Calculated properties

Q: What does revTPSS give for HfW3C2N2 [Pmm2] (remark: doubtful: it includes the strain energy of another functional's geometry)?
A: The enthalpy of formation is -0.3 eV/atom.

Q: What does SevenNet-0 (machine-learned potential) give for CsLiTa2O6 [#25]?
A: The enthalpy of formation is -2.6 eV/atom.